{"formula": "FePt2Ni", "sg": "P4/mmm", "case": "Ru substitutional on Pt, 1 in 16", "xc": "DFT-PBEsol", "length of lattice vector a [angstrom]": 3.811, "length of lattice vector c [angstrom]": 3.620, "⟨dNN⟩ (dopant site, 12-fold coordination) [angstrom]": 2.628, "lattice volume change on a per-atom basis [%]": -0.406}
{"formula": "hexagonal titanium diboride", "xc": "hybrid DFT (HSE06)", "density of states within about 0.4 eV of the Fermi energy [states/eV per atom]": 0.112}